Computed values

tetragonal Mg-Ti-Pt compound MgTiPt6 [P4/mmm] was studied in r²SCAN, where its DOS within ~0.2 eV of EF equals 0.626 states/eV per atom.